Computed values

NdCdPO in P4/nmm by r²SCAN → volume 19.3 Å³/atom